formula  symmetry  case  functional  theoretical Eg [eV]  experiment
2H-CSi(10-10) surface  P6₃mc  16.0 Å slab, dangling bonds saturated with H  hybrid DFT (HSE06)  3.45  bulk CSi (2H, P63mc): band gap = 3.3 eV (298 K, indirect, approximate)